Formula, System, Functional, Remark, Result
otherwise H-covered 4H-SiC(11-20), "reaction SiH4(g) → SiH3* + H* (dissociative adsorption; SiH3 goes to the C atom and H to the Si atom) at two bonded surface atoms (bare Si and bare C), 1.07 nm² cell", RPBE//r²SCAN+rVV10, not checked against measurements, "pre-reaction adsorption energy, negative when bound 0.16 eV; reaction energy ΔE, separated reactants → product -1.81 eV"
α-cristobalite SiO2(101) with 4.9 single silanols per nm², "reaction O-MoOCl3* + H2O → O-MoOCl2(OH)* + HCl (co-reactant's ligand exchange; following O-H* + MoOCl4 → O-MoOCl3* + HCl; the grafted Mo is bonded to one O of the surface), 1.63 nm² cell", RPBE//r²SCAN+rVV10, not checked against measurements, "pre-reaction adsorption energy, negative when bound -0.49 eV; net reaction energy including product desorption, from separated reactants to separated products 0.04 eV; reaction energy at the most stable site found, from separated reactants to separated products -0.01 eV; energy change from separated reactants to products still adsorbed on the surface 0.03 eV; E_des of the gaseous product 0.01 eV"
"Cl-covered Si0.75Ge0.25(001)-2×1, strained to the lattice of Si (−1.0%)", "reaction SiCl2(g) + Cl* → SiCl3* (insertion in a surface bond) at a surface Si atom, 2.36 nm² cell", rev-vdW-DF2//r²SCAN+rVV10, not checked against measurements; one random arrangement of the alloy, "pre-reaction adsorption energy, negative when bound -0.24 eV; reaction energy ΔE, separated reactants → product -1.36 eV"
β-Si₃N₄(0001) substrate with reactive-site densities of 6.0 NH₂/nm² and 6.0 NH/nm², "reaction N-H* + SiMe3(NMe2) → N-SiMe2(NMe2)* + CH4 (first ligand exchange), 1.50 nm² slab cell", RPBE//r²SCAN+rVV10, not checked against measurements, "pre-reaction adsorption energy, negative when bound 0.20 eV; net reaction energy including product desorption, from separated reactants to separated products -0.18 eV; reaction energy at the most stable site found, from separated reactants to separated products -0.24 eV; energy change from separated reactants to products still adsorbed on the surface 0.01 eV; E_des of the gaseous product -0.19 eV"
"hydrogen-terminated (100) surface of Si₀.₅Ge₀.₅ (2×1 reconstruction, one H per dimer atom)", "reaction Si-H* + WF6 → Si-WF5* + HF (ligand exchange on a hydrogen-ended surface), 1.22 nm² slab cell", RPBE//r²SCAN+rVV10, not checked against measurements; one random arrangement of the alloy, "pre-reaction adsorption energy, negative when bound 0.22 eV; net reaction energy including product desorption, from separated reactants to separated products 1.48 eV; energy change from separated reactants to products still adsorbed on the surface 1.66 eV; E_des of the gaseous product -0.18 eV"
Si(100)-(2×1) passivated with one H per dimer atom (two per dimer), "etch step (*Si)2(*SiH)SiH + HBr(g) → (*Si)(*SiH)SiHBr + *SiH (HBr breaking the Si-Si back bond), lateral cell area of 1.18 nm²", ωB97M-V//r²SCAN+rVV10, not checked against measurements, binding energy of the reactant on the surface before reaction (negative if bound) -0.18 eV; ΔE_rxn (separated reactants → product) -0.33 eV
"H-terminated Si(001)-(2×1) apart from the reaction site, with one subsurface As atom directly below the reaction site", "reaction SiHCl3(g) → SiHCl2* + Cl* (dissociative adsorption) at the two atoms of one dimer (bare Si and bare Si), 2.36 nm² slab cell", RPBE//r²SCAN+rVV10, not checked against measurements, "pre-reaction adsorption energy, negative when bound 0.27 eV; reaction energy ΔE, separated reactants → product -0.74 eV"
m-ZrO₂(-111) (clean), "reaction MoO2Cl2 → MoO2Cl* + Cl* (dissociative adsorption), 1.33 nm² slab cell", rev-vdW-DF2//r²SCAN+rVV10, not checked against measurements, "pre-reaction adsorption energy, negative when bound -2.47 eV; reaction energy ΔE, separated reactants → product -2.50 eV; energy of reaction from isolated reactants to product, at the best site identified -2.67 eV"
H-covered AlN(000-1), "reaction In(CH3)3(g) + H* → In(CH3)2* + CH4(g) (exchange with a surface group; the molecule's C atom bonds to the surface group's H atom, and the rest of the molecule stays on the surface) at a surface N atom, H on three top atoms in four, 1.00 nm² cell", rev-vdW-DF2//r²SCAN+rVV10, not checked against measurements, "pre-reaction adsorption energy, negative when bound -1.52 eV; net reaction energy including product desorption, from separated reactants to separated products -1.19 eV; energy change from separated reactants to products still adsorbed on the surface -1.37 eV; E_des of the gaseous product 0.18 eV"
"GaAs(110), with one OH on each top Ga and one H on each top As", "etch step *Ga + *AsH2 + HF(g) → *Ga-F + AsH3(g) (HF turning AsH2 into AsH3; once the site has reacted with 1 HF), 1.35 nm² cell", RPBE//r²SCAN+rVV10, "not checked against measurements; the surface is metastable, as it has a lower form", binding energy of the reactant on the surface before reaction (negative if bound) -0.54 eV
H-capped In₀.₅Ga₀.₅P(001)-2×2, "reaction H(g) + H* → H2(g) (abstraction by a radical) at a surface P atom, one H per dimer, 1.28 nm² cell", r²SCAN+rVV10, not checked against measurements; an electron probably moves on adsorption; one random arrangement of the alloy; the surface has already gained unpaired spins, "pre-reaction adsorption energy, negative when bound -0.82 eV"
"fluorinated (0001)-oriented alpha-phase Al₂O₃, fluorine areal density 15.3×10¹⁴ cm⁻²", "ligand transfer F* + AlCl(CH3)2 → Cl* + AlF(CH3)2, which hands Cl to a top Al atom (originally bonded to 3 O and 3 F), lateral cell area of 1.37 nm²", HSE06-D3(BJ)//r²SCAN+rVV10, not checked against measurements, "binding energy of the reactant on the surface before reaction (negative if bound) -0.51 eV; ΔE_rxn (separated reactants → separated products, lowest-energy surface configuration found) 0.81 eV"
hydroxylated hexagonal La₂O₃(0001) at a coverage of 10.0 OH per nm², "reaction O-H* + AlMe2(OiPr) → O-AlMe(OiPr)* + CH4 (first ligand exchange), 1.20 nm² slab cell", rev-vdW-DF2//r²SCAN+rVV10, not checked against measurements, "pre-reaction adsorption energy, negative when bound -2.56 eV; net reaction energy including product desorption, from separated reactants to separated products -3.34 eV; reaction energy at the most stable site found, from separated reactants to separated products -3.50 eV; energy change from separated reactants to products still adsorbed on the surface -3.52 eV; E_des of the gaseous product 0.19 eV"
α-AlF₃(01-12) with one extra AlF₃ formula unit, "ligand transfer F* + AlH(CH3)2 → H* + AlF(CH3)2, which hands H to the added Al atom (originally bonded to 5 F), lateral cell area of 1.92 nm²", HSE06-D3(BJ)//r²SCAN+rVV10, not checked against measurements, binding energy of the reactant on the surface before reaction (negative if bound) -2.42 eV; reaction energy ΔE = E(separated products) − E(separated reactants) -0.22 eV
bare (-111) surface of monoclinic HfO₂, "etch step *Hf + *OH + HCl(g) → *Hf-Cl + H2O(g) (HCl turning OH into H2O; once the site has reacted with 1 HCl), lateral cell area of 1.31 nm²", ωB97M-V//r²SCAN+rVV10, not checked against measurements, "binding energy of the reactant on the surface before reaction (negative if bound) -0.42 eV; reaction energy with products still adsorbed, relative to the separated reactants -0.79 eV"
adsorbate-free GaP(001) in the 2×4 mixed-dimer structure, "reaction PH3(g) → PH2* + H* (dissociative adsorption; PH2 goes to the Ga atom and H to the P atom) at the two atoms of one dimer (bare Ga and bare P), 2.36 nm² slab cell", rev-vdW-DF2//r²SCAN+rVV10, not checked against measurements, "pre-reaction adsorption energy, negative when bound -0.58 eV; reaction energy ΔE, separated reactants → product -0.81 eV"
wurtzite-phase ZnO(0001) ALD starting surface with 5.6 bridging hydroxyls (OH) per nm², "reaction O-H* + In(NMe2)3 → O-In(NMe2)2* + HNMe2 (first ligand exchange), 1.08 nm² slab cell", rev-vdW-DF2//r²SCAN+rVV10, not checked against measurements; the polar slab has an unscreened field, "pre-reaction adsorption energy, negative when bound -2.57 eV; net reaction energy including product desorption, from separated reactants to separated products -2.11 eV; energy change from separated reactants to products still adsorbed on the surface -2.65 eV; E_des of the gaseous product 0.53 eV"
bare monoclinic WO3(001), "etch step CH3Cl(g) → CH3 (on 1 O) + Cl (on 1 W) (CH3Cl breaking its C-Cl bond), 1.08 nm² cell", HSE06-D3(BJ)//r²SCAN+rVV10, not checked against measurements, binding energy of the reactant on the surface before reaction (negative if bound) -0.68 eV; ΔE_rxn (separated reactants → product) -0.07 eV
hydroxylated rutile SnO₂(110) with 4.7 terminal and 4.7 bridging OH groups per nm², "reaction (O)2Sn(NMe2)2* + H2O → (O)2Sn(NMe2)(OH)* + HNMe2 (co-reactant's ligand exchange; following O-H* + Sn(NMe2)4 → O-Sn(NMe2)3* + HNMe2 and then O-H* + O-Sn(NMe2)3* → (O)2Sn(NMe2)2* + HNMe2; the grafted Sn is bonded to two O of the surface), 1.29 nm² slab cell", rev-vdW-DF2//r²SCAN+rVV10, not checked against measurements; sensitive to the slab's thickness; the starting fragment isn't quite the equation's, "pre-reaction adsorption energy, negative when bound -0.76 eV; net reaction energy including product desorption, from separated reactants to separated products -0.13 eV; reaction energy at the most stable site found, from separated reactants to separated products -0.23 eV; energy change from separated reactants to products still adsorbed on the surface -1.01 eV; E_des of the gaseous product 0.88 eV"
"GaF₃(01-12), fivefold site", "ligand transfer F* + Al(CH3)3 → CH3* + AlF(CH3)2, which hands CH3 to a top Ga atom (originally bonded to 5 F), lateral cell area of 2.01 nm²", HSE06-D3(BJ)//r²SCAN+rVV10, not checked against measurements; a ligand has nearly transferred in the adsorbed state, binding energy of the reactant on the surface before reaction (negative if bound) -2.38 eV
clean GaN(11-20), "reaction AlCl3(g) → AlCl2* + Cl* (dissociative adsorption; AlCl2 goes to the N atom and Cl to the Ga atom) at two bonded surface atoms (bare Ga and bare N), 1.14 nm² cell", HSE06-D3(BJ)//r²SCAN+rVV10, not checked against measurements, reactant E_ad (negative for exothermic adsorption) -3.69 eV; product energy relative to the isolated reactants -2.24 eV
clean SrO-terminated (001) surface of tetragonal SrTiO₃, "etch step CF4(g) → CF3 (on 1 O and 1 Sr) + F (on 4 Sr and 1 Ti) (CF4 breaking its C-F bond), lateral cell area of 1.21 nm²", RPBE//r²SCAN+rVV10, not checked against measurements, binding energy of the reactant on the surface before reaction (negative if bound) 0.09 eV; ΔE_rxn (separated reactants → product) -2.93 eV
β-ZrF4(100), "ligand transfer F* + Al(CH3)3 → CH3* + AlF(CH3)2, which hands CH3 to a top Zr atom (originally bonded to 6 F), 1.54 nm² cell", rev-vdW-DF2//r²SCAN+rVV10, not checked against measurements, "binding energy of the reactant on the surface before reaction (negative if bound) -1.06 eV; reaction energy ΔE = E(separated products) − E(separated reactants) 0.29 eV; reaction energy with products still adsorbed, relative to the separated reactants -1.31 eV; desorption energy (E_des) of the gas-phase product 1.61 eV"
bare β-Ga2O3(010), "ligand transfer O* + COCl2 → O-COCl* + Cl*, which hands Cl to a top Ga atom (originally bonded to 3 O), 1.37 nm² cell", rev-vdW-DF2//r²SCAN+rVV10, "not checked against measurements; the surface is metastable, as it has a lower form", "binding energy of the reactant on the surface before reaction (negative if bound) -0.75 eV; ΔE_rxn (separated reactants → product) -2.58 eV; E_rxn at the lowest-energy site found, separated reactants → product -3.29 eV"
"fluorinated anatase TiO2(001), with 4.7 terminal F per nm²", "etch step HCl(g) → Cl (on 1 Ti) + H (on 1 O) (HCl splitting its H-Cl bond, starting over Ti and O), lateral cell area of 1.28 nm²", r²SCAN+rVV10, not checked against measurements, binding energy of the reactant on the surface before reaction (negative if bound) -0.27 eV; ΔE_rxn (separated reactants → product) -0.68 eV
H-terminated Ge(001)-(2×1) except at the reaction site, "reaction PH2C(CH3)3(g) → PHC(CH3)3* + H* (dissociative adsorption) at the two atoms of one dimer (bare Ge and bare Ge), 2.56 nm² slab cell", r²SCAN+rVV10, not checked against measurements, "pre-reaction adsorption energy, negative when bound -1.51 eV; reaction energy ΔE, separated reactants → product -1.92 eV"
bare Rh(111), "reaction SiH2Cl2 → SiH2Cl* + Cl* (dissociative adsorption), 0.99 nm² cell", rev-vdW-DF2//r²SCAN+rVV10, not checked against measurements; its electronic state is in doubt; r2SCAN+rVV10's magnetism here may be an artefact, "pre-reaction adsorption energy, negative when bound -0.50 eV"
bare a-InGaZnO₄, "etch step CF4(g) → CF3 (on 1 O) + F (on 1 Ga and 1 Zn) (CF4 breaking its C-F bond), periodic slab with a lateral area of 1.16 nm²", HSE06-D3(BJ)//r²SCAN+rVV10, not checked against measurements; one patch of a glass that a learned potential made, initial-state adsorption energy E_ad (negative for binding) -0.28 eV; ΔE (separated reactants → product) -1.57 eV